DFT results

## KReH2Cl8 (P-1)
r²SCAN+rVV10 results
first-neighbor distance r(H–Cl): 1.31 angstrom
first-neighbor distance r(Re–Cl): 2.29 angstrom
first-neighbor distance r(K–Cl): 3.35 angstrom

## Sc6GeTe2 (Pnma)
DFT (r2SCAN) results
first-neighbor distance r(Sc–Ge): 2.75 angstrom
first-neighbor distance r(Sc–Te): 2.87 angstrom

## CaHCl2 (C2/m)
r²SCAN+rVV10 results
nearest-neighbour spacing d(H–H): 0.75 angstrom
first-neighbor distance r(H–Cl): 2.68 angstrom
first-neighbor distance r(Ca–Cl): 2.75 angstrom

## Na2Ba2B10O17(OH)2 (C2)
DFT (r2SCAN) results
first-neighbor distance r(H–O): 0.99 angstrom
first-neighbor distance r(B–O): 1.35 angstrom
first-neighbor distance r(Na–O): 2.37 angstrom
first-neighbor distance r(Ba–O): 2.71 angstrom

## Rb2Sc2PaTe6 (C2/m)
r²SCAN+rVV10 results
first-neighbor distance r(Sc–Te): 2.95 angstrom
first-neighbor distance r(Pa–Te): 3.07 angstrom
first-neighbor distance r(Rb–Te): 3.60 angstrom

## Sn4As3S (Amm2)
DFT (r2SCAN) results
first-neighbor distance r(Sn–S): 2.67 angstrom
first-neighbor distance r(Sn–As): 2.71 angstrom

## Mg2Rh2Zn (P4/mbm)
DFT (r2SCAN) results
first-neighbor distance r(Rh–Zn): 2.50 angstrom
first-neighbor distance r(Mg–Rh): 2.62 angstrom

## MgAg6Au (P4/mmm)
DFT (r2SCAN) results
first-neighbor distance r(Mg–Ag): 2.89 angstrom
nearest-neighbour spacing d(Ag–Ag): 2.90 angstrom
first-neighbor distance r(Ag–Au): 2.90 angstrom

## YMgNiZn (F-43m)
DFT (r2SCAN) results
first-neighbor distance r(Mg–Ni): 2.87 angstrom
first-neighbor distance r(Y–Ni): 2.87 angstrom
first-neighbor distance r(Y–Zn): 2.87 angstrom

## Rb2IrNb3O12 (R-3m)
DFT (r2SCAN) results
first-neighbor distance r(Ir–O): 1.88 angstrom
first-neighbor distance r(Nb–O): 1.96 angstrom
first-neighbor distance r(Rb–O): 3.16 angstrom

## Nb6IrPt (Pm-3)
DFT (r2SCAN) results
nearest-neighbour spacing d(Nb–Nb): 2.56 angstrom
first-neighbor distance r(Nb–Ir): 2.88 angstrom
first-neighbor distance r(Nb–Pt): 2.89 angstrom

## Ba2Ni2Ga (C2/c)
DFT (r2SCAN) results
nearest-neighbour spacing d(Ni–Ni): 2.41 angstrom
first-neighbor distance r(Ni–Ga): 2.42 angstrom
first-neighbor distance r(Ba–Ni): 3.22 angstrom